When F migration by the interstitial mechanism in TiSi2 (Fddd) (with a the shortest axis and c the longest, in the fastest direction, along [100]) is calculated with r2SCAN+rVV10 + harmonic transition-state theory on rescaled r2SCAN geometries and vibrations (remark: not checked against measurements; most of the impurity would be trapped at vacancies, so a measured diffusivity would be lower), the log10 diffusivity (m²/s, T = 100 °C) is -11.4, the log10 diffusivity (m²/s, T = 400 °C) is -9.5, the log10 diffusivity (m²/s, T = 800 °C) is -8.6, the Arrhenius activation energy E_a of diffusion at 400 °C is 0.32 eV and the common logarithm of the diffusion frequency factor D₀ in m²/s at 400 °C is -7.1.
We ran RPBE + harmonic transition-state theory on rescaled r2SCAN geometries and vibrations on Ar_i diffusion in Al2 Cu1 (#140) (fastest direction: [001]) (remark: not checked against measurements; the small cell strains the interstitial, raising its energy; the small cell strains the saddle, raising its energy; one saddle of the network is mostly a move of host atoms, with an assumed prefactor; most of the impurity would be trapped at vacancies, so a measured diffusivity would be lower) and found that its log10 diffusivity (m²/s, T = 100 °C) is -9.5, its log10 diffusivity (m²/s, T = 400 °C) is -8.5, its log10 diffusivity (m²/s, T = 800 °C) is -8.0, its Arrhenius activation energy E_a of diffusion at 400 °C is 0.18 eV and its common logarithm of the diffusion frequency factor D₀ in m²/s at 400 °C is -7.1.
When P_i diffusion in Al1 Ni1 (#221) is calculated with RPBE + harmonic transition-state theory on rescaled r2SCAN geometries and vibrations (remark: not checked against measurements; most of the impurity would be trapped at vacancies, so a measured diffusivity would be lower), the log10 diffusivity (m²/s, T = 100 °C) is -10.1, the log10 diffusivity (m²/s, T = 400 °C) is -8.8, the log10 diffusivity (m²/s, T = 800 °C) is -8.3, the Arrhenius activation energy E_a of diffusion at 400 °C is 0.19 eV and the common logarithm of the diffusion frequency factor D₀ in m²/s at 400 °C is -7.4.
We ran RPBE + harmonic transition-state theory on rescaled r2SCAN geometries and vibrations on H_i diffusion in Os (#194) (slowest diffusion direction, in the (001) plane, tunneling neglected) (remark: the same calculation in r2SCAN missed its lab check on activation energies) and found that its log10 diffusivity (m²/s, T = 100 °C) is -16.4, its log10 diffusivity (m²/s, T = 400 °C) is -11.8, its log10 diffusivity (m²/s, T = 800 °C) is -9.7, its Arrhenius activation energy E_a of diffusion at 400 °C is 0.76 eV and its common logarithm of the diffusion frequency factor D₀ in m²/s at 400 °C is -6.1.
When O_i diffusion in N1 Ta1 (#187) (fastest direction: [001]) is calculated with PBEsol + harmonic transition-state theory on rescaled r2SCAN geometries and vibrations (remark: not checked against measurements; a lower path may have been missed; most of the impurity would be trapped at vacancies, so a measured diffusivity would be lower), the log10 diffusivity (m²/s, T = 100 °C) is -53.6, the log10 diffusivity (m²/s, T = 400 °C) is -32.4, the log10 diffusivity (m²/s, T = 800 °C) is -22.5, the Arrhenius activation energy E_a of diffusion at 400 °C is 3.54 eV and the common logarithm of the diffusion frequency factor D₀ in m²/s at 400 °C is -5.9.
We ran r2SCAN+rVV10 + harmonic transition-state theory on rescaled r2SCAN geometries and vibrations on H migration by the interstitial mechanism in Pd (Fm-3m) (no tunneling) (remark: the same calculation in r2SCAN missed its lab check on activation energies; run without spin, though r2SCAN would give the crystal moments) and found that its log10 diffusivity (m²/s, T = 100 °C) is -10.1, its log10 diffusivity (m²/s, T = 400 °C) is -8.8, its log10 diffusivity (m²/s, T = 800 °C) is -8.3, its Arrhenius activation energy E_a of diffusion at 400 °C is 0.20 eV and its common logarithm of the diffusion frequency factor D₀ in m²/s at 400 °C is -7.3.
We ran r2SCAN + harmonic transition-state theory on S_i diffusion in Al1 Ir1 (#221) (remark: not checked against measurements; the real crystal is probably full of vacancies, unlike this ideal one; the small cell strains the interstitial, raising its energy; the small cell strains the saddle, raising its energy; most of the impurity would be trapped at vacancies, so a measured diffusivity would be lower) and found that its log10 diffusivity (m²/s, T = 100 °C) is -17.5, its log10 diffusivity (m²/s, T = 400 °C) is -12.9, its log10 diffusivity (m²/s, T = 800 °C) is -10.8, its Arrhenius activation energy E_a of diffusion at 400 °C is 0.77 eV and its common logarithm of the diffusion frequency factor D₀ in m²/s at 400 °C is -7.2.
We ran r2SCAN + harmonic transition-state theory on H_i diffusion in Au (#225) (quantum tunnelling not included) (remark: this method missed its lab check on activation energies) and found that its log10 diffusivity (m²/s, T = 100 °C) is -8.3, its log10 diffusivity (m²/s, T = 400 °C) is -7.6, its log10 diffusivity (m²/s, T = 800 °C) is -7.4, its Arrhenius activation energy E_a of diffusion at 400 °C is 0.10 eV and its common logarithm of the diffusion frequency factor D₀ in m²/s at 400 °C is -6.9.
We ran RPBE + harmonic transition-state theory on rescaled r2SCAN geometries and vibrations on H_i diffusion in Mo1 P1 (#187) (over-barrier hopping only, along [001], where diffusion is fastest) (remark: not checked against measurements) and found that its log10 diffusivity (m²/s, T = 100 °C) is -22.6, its log10 diffusivity (m²/s, T = 400 °C) is -15.1, its log10 diffusivity (m²/s, T = 800 °C) is -11.6, its Arrhenius activation energy E_a of diffusion at 400 °C is 1.26 eV and its common logarithm of the diffusion frequency factor D₀ in m²/s at 400 °C is -5.7.
When B migration by the interstitial mechanism in CoAl (Pm-3m) is calculated with PBEsol + harmonic transition-state theory on rescaled r2SCAN geometries and vibrations (remark: not checked against measurements; run without spin, though r2SCAN would give the crystal moments; most of the impurity would be trapped at vacancies, so a measured diffusivity would be lower), the log10 diffusivity (m²/s, T = 100 °C) is -14.5, the log10 diffusivity (m²/s, T = 400 °C) is -10.9, the log10 diffusivity (m²/s, T = 800 °C) is -9.2, the Arrhenius activation energy E_a of diffusion at 400 °C is 0.60 eV and the common logarithm of the diffusion frequency factor D₀ in m²/s at 400 °C is -6.3.
We ran r2SCAN + harmonic transition-state theory on an extra H atom in amorphous Ir45Ta55 (mean over cells, no tunneling) (remark: this method missed its lab check on diffusion barriers; for H in metallic glasses such barriers are mostly above the measured ones; a learned potential made the glass; may be off by several orders of magnitude) and found that its base-10 logarithm of the diffusivity in m²/s at 25 °C is -23.1, its base-10 logarithm of the diffusivity in m²/s at 100 °C is -19.8 and its base-10 logarithm of the diffusivity in m²/s at 400 °C is -13.8.
We ran RPBE + harmonic transition-state theory on rescaled r2SCAN geometries and vibrations on H_i diffusion in Re (#194) (over-barrier hopping only, along [001], where diffusion is fastest) (remark: the same calculation in r2SCAN missed its lab check on activation energies) and found that its log10 diffusivity (m²/s, T = 100 °C) is -13.5, its log10 diffusivity (m²/s, T = 400 °C) is -10.2, its log10 diffusivity (m²/s, T = 800 °C) is -8.8, its Arrhenius activation energy E_a of diffusion at 400 °C is 0.53 eV and its common logarithm of the diffusion frequency factor D₀ in m²/s at 400 °C is -6.3.